DFT results

We ran HSE06 on r2SCAN geometries on a Ga atom (bonded to 4 O; 2.54 Å from the defect) at interstitial H (charge -1; as a hydroxyl; nearest metals Ga at 2.3 Å, Zn at 2.4 Å, Ga at 2.5 Å, Ga at 2.5 Å and Zn at 2.7 Å) in a-GaZnO (Ga:Zn = 2:1) (remark: such values missed their lab check; a learned potential made the glass; metals trap two of the electrons; includes a lasting rearrangement of the glass) and found that its ⁷¹Ga quadrupolar coupling constant C_Q is 13.7 MHz.

When a Ga atom (bonded to 4 O; 2.03 Å from the defect) at an O vacancy (charge +2; the missing O was bonded to 3 Ga; nearest metals Ga at 2.0 Å, Ga at 2.2 Å, Ga at 2.2 Å, Ga at 3.1 Å and Ga at 3.6 Å) in a-GaZnO (Ga:Zn = 5:1) is calculated with r²SCAN (remark: such values missed their lab check; a learned potential made the glass), the ⁷¹Ga quadrupolar coupling constant C_Q is 22.0 MHz and the electric field gradient asymmetry parameter is 0.64.

When a Ga atom (bonded to 4 O at 1.81 to 1.89 Å) in amorphous In-Ga oxide (In:Ga = 1:1) (defect-free, quenched sample 5) is calculated with LAK on r2SCAN geometries (remark: such values missed their lab check; a learned potential made the glass), the ⁷¹Ga quadrupolar coupling constant C_Q is 21.3 MHz.

We ran LAK on r2SCAN geometries on a Ga atom (bonded to 5 O at 1.86 to 2.04 Å) in a-In–Ga–Zn–O with cation ratio In:Ga:Zn = 3:2:1 (defect-free, quenched sample 7) (remark: such values missed their lab check; a learned potential made the glass) and found that its ⁷¹Ga quadrupolar coupling constant C_Q is 11.8 MHz.

We ran LAK on r2SCAN geometries on a Ga atom (bonded to 4 O at 1.82 to 1.87 Å) (the 2nd highest in coupling of 3 such) in a-InGaO (In:Ga = 1:5) (defect-free, quenched sample 4) (remark: such values missed their lab check; a learned potential made the glass) and found that its ⁷¹Ga quadrupolar coupling constant C_Q is 16.3 MHz.

When a Ga atom (bonded to 4 O; 3.22 Å from the defect) at interstitial H (charge -1; as H on metal; nearest metals Zn at 1.6 Å, Zn at 2.0 Å, Zn at 3.2 Å, Ga at 3.2 Å and Zn at 3.5 Å) in a-GaZnO (Ga:Zn = 1:1) is calculated with LAK on r2SCAN geometries (remark: such values missed their lab check; a learned potential made the glass; usually not the lowest form at this charge; the sign means little, as η is near 1), the ⁷¹Ga quadrupolar coupling constant C_Q is 17.4 MHz.

We ran HSE06 on r2SCAN geometries on a Ga atom (with a share of the trapped electrons; neighbours O at 1.86, 1.88 and 1.90 Å; nearest metal Zn at 2.45 Å; 1.64 Å from the defect) at an O vacancy (charge 0; the missing O was bonded to 1 Ga and 3 Zn; nearest metals Zn at 1.5 Å, Ga at 1.6 Å, Zn at 2.0 Å, Zn at 2.7 Å and Zn at 3.5 Å) in a-In–Ga–Zn–O with cation ratio In:Ga:Zn = 1:3:6 (remark: such values missed their lab check; a learned potential made the glass) and found that its ⁷¹Ga quadrupolar coupling constant C_Q is 15.0 MHz and its electric field gradient asymmetry parameter is 0.34.

When a Ga atom (bonded to 4 O; 3.12 Å from the defect) at interstitial H (charge -1; as a hydroxyl; nearest metals Zn at 2.6 Å, Zn at 2.7 Å, Ga at 2.7 Å, In at 2.8 Å and Ga at 2.9 Å) in a-In–Ga–Zn–O with cation ratio In:Ga:Zn = 1:3:2 is calculated with r²SCAN (remark: such values missed their lab check; a learned potential made the glass; metals trap two of the electrons, and in HSE06 such forms are almost never as stable as charge +1), the ⁷¹Ga quadrupolar coupling constant C_Q is -17.7 MHz and the electric field gradient asymmetry parameter is 0.88.

We ran LAK on r2SCAN geometries on a Ga atom (bonded to 4 O; 3.91 Å from the defect) at interstitial H (charge -1; as H on metal; nearest metals Ga at 1.6 Å, In at 2.1 Å, In at 2.9 Å, Zn at 3.4 Å and Ga at 3.7 Å) in amorphous In-Ga-Zn oxide (In:Ga:Zn = 2:1:3) (remark: such values missed their lab check; a learned potential made the glass; usually not the lowest form at this charge; includes a lasting rearrangement of the glass; the sign means little, as η is near 1) and found that its ⁷¹Ga quadrupolar coupling constant C_Q is 19.5 MHz.

We ran HSE06 on r2SCAN geometries on a Ga atom (bonded to 4 O; 3.74 Å from the defect) at an O vacancy holding one H (charge +1; as H on metal; the missing O was bonded to 2 In and 1 Zn; nearest metals In at 2.1 Å, Zn at 2.5 Å, Zn at 2.6 Å, In at 2.7 Å and Zn at 3.2 Å) in amorphous In-Ga-Zn oxide (In:Ga:Zn = 2:1:2) (remark: such values missed their lab check; a learned potential made the glass) and found that its ⁷¹Ga quadrupolar coupling constant C_Q is 10.6 MHz.

We ran LAK on r2SCAN geometries on a Ga atom (bonded to 5 O; 2.96 Å from the defect) at an O vacancy holding two H (charge 0; as two H on metals; the missing O was bonded to 2 In, 1 Ga and 1 Zn; nearest metals Zn at 2.1 Å, In at 2.2 Å, Ga at 2.3 Å, In at 2.4 Å and In at 3.3 Å) in a-In–Ga–Zn–O with cation ratio In:Ga:Zn = 1:2:1 (remark: such values missed their lab check; a learned potential made the glass; the sign means little, as η is near 1) and found that its ⁷¹Ga quadrupolar coupling constant C_Q is 14.4 MHz.

We ran LAK on r2SCAN geometries on a Ga atom (bonded to 4 O; 3.83 Å from the defect) at interstitial H (charge -1; as H on metal; nearest metals Ga at 1.9 Å, In at 1.9 Å, Ga at 3.0 Å, Ga at 3.2 Å and Ga at 3.3 Å) in amorphous In-Ga-Zn oxide (In:Ga:Zn = 2:3:1) (remark: such values missed their lab check; a learned potential made the glass; usually not the lowest form at this charge) and found that its ⁷¹Ga quadrupolar coupling constant C_Q is 9.2 MHz.

When a Ga atom (bonded to 4 O; 2.77 Å from the defect) at an O vacancy holding two H (charge +2; as one H on metal and a hydroxyl; the missing O was bonded to 1 In, 1 Ga and 1 Zn; nearest metals Ga at 2.1 Å, Zn at 2.2 Å, In at 2.7 Å, Ga at 2.8 Å and Zn at 3.1 Å) in a-In–Ga–Zn–O with cation ratio In:Ga:Zn = 1:4:1 is calculated with LAK on r2SCAN geometries (remark: such values missed their lab check; a learned potential made the glass), the ⁷¹Ga quadrupolar coupling constant C_Q is 13.6 MHz.

When a Ga atom (bonded to 4 O; 3.12 Å from the defect) at an O vacancy holding one H (charge -1; as H on metal; the missing O was bonded to 2 In and 1 Ga; nearest metals In at 1.6 Å, Ga at 1.8 Å, In at 2.5 Å, Ga at 3.1 Å and Ga at 3.3 Å) in a-InGaO (In:Ga = 1:2) is calculated with LAK on r2SCAN geometries (remark: such values missed their lab check; a learned potential made the glass; metals trap two of the electrons, and in HSE06 such forms are almost never as stable as charge +1), the ⁷¹Ga quadrupolar coupling constant C_Q is 22.4 MHz.

When a Ga atom (bonded to 4 O; 3.82 Å from the defect) at an O vacancy with one H 2.3 Å away (charge -1; as H on metal; the missing O was bonded to 4 In; the metals nearest to the vacant site are Ga at 1.6 Å, In at 2.2 Å, In at 2.3 Å, In at 2.6 Å and In at 3.7 Å) in a-InGaO (In:Ga = 3:1) is calculated with LAK on r2SCAN geometries (remark: such values missed their lab check; a learned potential made the glass; it may ionize in a larger cell; metals trap two of the electrons, and in HSE06 such forms are almost never as stable as charge +1), the ⁷¹Ga quadrupolar coupling constant C_Q is 25.3 MHz.

When a Ga atom (bonded to 4 O; 4.00 Å from the defect) at an O vacancy (charge 0; the missing O was bonded to 3 Ga; nearest metals Ga at 1.5 Å, Ga at 1.6 Å, Ga at 2.1 Å, Ga at 3.2 Å and Ga at 3.4 Å) in amorphous-phase Ga₂O₃ is calculated with LAK on r2SCAN geometries (remark: such values missed their lab check; a learned potential made the glass), the ⁷¹Ga quadrupolar coupling constant C_Q is -18.7 MHz.

When a Ga atom (bonded to 5 O; 3.91 Å from the defect) at an O vacancy holding one H (charge +1; as H on metal; the missing O was bonded to 3 In and 1 Zn; nearest metals In at 2.0 Å, Zn at 2.0 Å, In at 2.3 Å, In at 2.4 Å and Ga at 3.2 Å) in a-In–Ga–Zn–O with cation ratio In:Ga:Zn = 2:1:1 is calculated with LAK on r2SCAN geometries (remark: such values missed their lab check; a learned potential made the glass), the ⁷¹Ga quadrupolar coupling constant C_Q is 14.3 MHz.

We ran LAK on r2SCAN geometries on a Ga atom (bonded to 4 O; 3.64 Å from the defect) at interstitial H (charge -1; as a hydroxyl; nearest metals Ga at 2.6 Å, Ga at 2.7 Å, In at 2.9 Å, Ga at 3.0 Å and Ga at 3.4 Å) in amorphous-phase InGaZnO₄ (remark: such values missed their lab check; a learned potential made the glass; metals trap two of the electrons, and in HSE06 such forms are almost never as stable as charge +1; includes a lasting rearrangement of the glass) and found that its ⁷¹Ga quadrupolar coupling constant C_Q is 17.9 MHz.

We ran LAK on r2SCAN geometries on a Ga atom (bonded to 5 O; 3.88 Å from the defect) at interstitial H (charge +1; as a hydroxyl; nearest metals Ga at 2.4 Å, Zn at 2.4 Å, Zn at 2.5 Å, Zn at 2.9 Å and Zn at 3.0 Å) in a-GaZnO (Ga:Zn = 1:2) (remark: such values missed their lab check; a learned potential made the glass; includes a lasting rearrangement of the glass) and found that its ⁷¹Ga quadrupolar coupling constant C_Q is 27.6 MHz.

We ran r²SCAN on a Ga atom (bonded to 4 O; 3.47 Å from the defect) at an O vacancy holding two H (charge +2; as one H on metal and a hydroxyl; the missing O was bonded to 1 Ga and 2 Zn; nearest metals Ga at 1.9 Å, Zn at 2.0 Å, Zn at 2.5 Å, Ga at 3.3 Å and Zn at 3.4 Å) in amorphous In-Ga-Zn oxide (In:Ga:Zn = 1:1:2) (remark: such values missed their lab check; a learned potential made the glass) and found that its ⁷¹Ga quadrupolar coupling constant C_Q is -14.6 MHz and its electric field gradient asymmetry parameter is 0.36.

When a Ga atom (bonded to 5 O; 3.74 Å from the defect) at an O vacancy (charge 0; the missing O was bonded to 2 In and 2 Ga; nearest metals In at 1.8 Å, Ga at 1.8 Å, In at 2.1 Å, Ga at 2.3 Å and Ga at 3.7 Å) in a-InGaO (In:Ga = 2:1) is calculated with r²SCAN (remark: such values missed their lab check; a learned potential made the glass), the ⁷¹Ga quadrupolar coupling constant C_Q is 15.6 MHz and the electric field gradient asymmetry parameter is 0.89.

We ran LAK on r2SCAN geometries on a Ga atom (bonded to 5 O at 1.87 to 2.00 Å) in a-In–Ga–Zn–O with cation ratio In:Ga:Zn = 3:1:1 (defect-free, quenched sample 6) (remark: such values missed their lab check; a learned potential made the glass) and found that its ⁷¹Ga quadrupolar coupling constant C_Q is 6.5 MHz.

When a Ga atom (bonded to 4 O and 1 H; to 4 O without the defect; 1.83 Å from the defect) at an O vacancy with one H 3.3 Å away (charge -1; as H on metal; the missing O was bonded to 2 Ga and 1 Zn; the metals nearest to the vacant site are Ga at 1.6 Å, In at 2.0 Å, Ga at 2.2 Å, Zn at 3.3 Å and In at 3.7 Å) in a-In–Ga–Zn–O with cation ratio In:Ga:Zn = 10:1:1 is calculated with r²SCAN (remark: such values missed their lab check; a learned potential made the glass; it may ionize in a larger cell; metals trap two of the electrons, and in HSE06 such forms are almost never as stable as charge +1; includes a lasting rearrangement of the glass), the ⁷¹Ga quadrupolar coupling constant C_Q is -6.1 MHz and the electric field gradient asymmetry parameter is 0.50.